Calculated properties

Q: What does DFT (r2SCAN) give for PdCuZn₄ in C2/m, monoclinic?
A: The elastic constant C46 is 1.1 GPa.

Q: What does DFT (r2SCAN) give for Y₂FeGa in P4/mmm, tetragonal?
A: The modulus of the gallium nuclear quadrupole coupling e²Qq/h is 19.2 MHz and the highest zero-field quadrupole resonance frequency of the Ga nuclei is 9.59 MHz.

Task: estimate the DFT (r2SCAN) result for LaRh₃As₂ in C2/m, monoclinic.
Answer: electron occupation of the 5d subshell per lanthanum atom 2.2, band center ε_5d − E_F of occupied La states -3.04 eV, electron occupation of the 4f subshell per lanthanum atom 0.2, band center ε_4f − E_F of occupied La states -2.04 eV, electron occupation of the 4d subshell per rhodium atom 8.3 and band center ε_4d − E_F of occupied Rh states -2.70 eV

Task: estimate the DFT (r2SCAN) result for CaAu₂Sn₂ in P4/nmm, tetragonal.
Answer: average net Bader charge per Ca atom 1.47 e, average net Bader charge per Au atom -1.04 e and average net Bader charge per Sn atom 0.30 e

Task: estimate the r2SCAN+rVV10 shifted to the HSE06 gap result for Ca₃Ag₂Br₈ in C2/m, monoclinic.
Answer: n(0) 1.85, optical permittivity ε_opt 3.42, refractive index at 589 nm 1.89, birefringence in the long-wavelength limit 0.044, birefringence (λ = 589 nm) 0.048 and Abbe value 29

Task: estimate the DFT (r2SCAN) result for MgTaCo2 in P4/mmm.
Answer: ΔE_f -0.10 eV/atom

Task: estimate the r2SCAN+rVV10 result for KSr₃Br₇ in C2/m, monoclinic.
Answer: CBM effective mass 0.39 m0

Task: estimate the r2SCAN+rVV10 result for Rb₂PaSb₂S₆ in C2/m, monoclinic.
Answer: μ_0M 0.036 T

Q: What does DFT (r2SCAN) give for Y4Mg3Mn2 in P2/m?
A: The average Bader volume of Y is 22.3 Å³, the average Bader volume of Mg is 24.4 Å³ and the average Bader volume of Mn is 34.6 Å³.

Task: estimate the DFT (r2SCAN) result for Ca₈Rh₂Pd in Cm, monoclinic.
Answer: average net Bader charge per Ca atom 1.12 e, average net Bader charge per Rh atom -3.24 e and average net Bader charge per Pd atom -2.50 e

Q: What does r2SCAN+rVV10 give for C20H16Cl2O4 in P-1?
A: The m_e* along a is 2.2 m0 and the effective electron mass at 11° to the b* axis is 24 m0.

Task: estimate the r2SCAN+rVV10 shifted to the HSE06 gap result for LaGdO₂I₂ in P4mm, tetragonal.
Answer: n(E ⊥ c) at 589 nm 2.21 and c-axis refractive index at 589 nm 2.11

Task: estimate the r2SCAN+rVV10 result for Hg₃Te₂Cl₂ in I2₁3, cubic.
Answer: electron density-of-states effective mass 1.4 m0, N_c at 300 K 4.4e+19 cm^-3, energy difference between the first and second conduction bands 0.00 eV, effective hole mass 2.2 m0, hole density-of-states effective mass 8.9 m0 and effective DOS N_v (T = 300 K) 6.7e+20 cm^-3

Q: What does DFT (r2SCAN) give for ScIn₄ in I4/m, tetragonal?
A: The average Bader volume of Sc is 13.8 Å³ and the average Bader volume of In is 26.4 Å³.

Task: estimate the r2SCAN + spin-orbit coupling result for C₁₁H₁₆N₂O₂SiW in P-1, triclinic.
Answer: E_g (r2SCAN+SOC) 2.40 eV

Task: estimate the r2SCAN+rVV10 result for C₅H₉CdClN₂S₃ in P-1, triclinic.
Answer: ∂E_g/∂p 53.0 meV/GPa, calculated band gap volume deformation potential -0.69 eV, calculated V(∂E_g^dir/∂V) -0.69 eV and bulk modulus 13.0 GPa

Q: What does r2SCAN+rVV10 give for Tl₈TeI₃Cl₃ in R-3m, rhombohedral?
A: The average net Bader charge per Tl atom is 0.59 e, the average net Bader charge per Te atom is -0.78 e, the average net Bader charge per I atom is -0.59 e and the average net Bader charge per Cl atom is -0.73 e.

Q: What does DFT (r2SCAN) give for CuB₂S₄O₁₆ in P-1, triclinic?
A: The hole effective mass at 14° from the normal to the bc plane is 8.2 m0 and the hole effective mass at 38° from the normal to the ab plane is 20 m0.

Q: What does r2SCAN+U give for Ca2NiVO6 in P21/m?
A: The elastic constant C44 is 105 GPa, the elastic constant C55 is 36.4 GPa, the elastic constant C66 is 95.3 GPa, the elastic constant C15 is 2.9 GPa, the elastic constant C25 is -4.5 GPa and the elastic constant C35 is 10.1 GPa.

Q: What does r2SCAN + spin-orbit coupling give for C₁₀H₇Br₃N₂O in P-1, triclinic?
A: The spin-orbit-induced spin splitting in the valence band is 0.00 meV, the valence-band spin-splitting constant is 0.00 eV Å, the conduction-band spin splitting is 0.00 meV and the spin-splitting coefficient α_CB is 0.00 eV Å.

Task: estimate the DFT (r2SCAN) result for TbRu₂Ge₂ in I4/mmm, tetragonal.
Answer: interband imaginary permittivity ε″ at 0.5 eV 31, interband imaginary permittivity ε″ at 0.75 eV 34, interband imaginary permittivity ε″ at 1 eV 18, interband imaginary permittivity ε″ at 1.25 eV 13, interband imaginary permittivity ε″ at 1.5 eV 10 and interband imaginary permittivity ε″ at 2 eV 16

Q: What does r2SCAN+rVV10 give for chromium hexafluoride (CrF₆) in R-3, rhombohedral?
A: The electron density-of-states effective mass is 9.0 m0, the N_c at 300 K is 6.8e+20 cm^-3, the energy difference between the first and second conduction bands is 0.06 eV, the effective hole mass is 12 m0, the hole density-of-states effective mass is 29 m0 and the effective DOS N_v (T = 300 K) is 3.9e+21 cm^-3.

Task: estimate the DFT (r2SCAN) result for La₁₂Fe₅C₁₅ in P-62m, hexagonal.
Answer: N_5d(E_F) of La in states/(eV·La atom) 0.26, N_4f(E_F) of La in states/(eV·La atom) 0.042, N_3d(E_F) of Fe in states/(eV·Fe atom) 0.26 and N_2p(E_F) of C in states/(eV·C atom) 0.086

Q: What does r2SCAN + spin-orbit coupling give for Li₆CaI₈ in Fm-3m, cubic?
A: The E_g (r2SCAN+SOC) is 4.42 eV.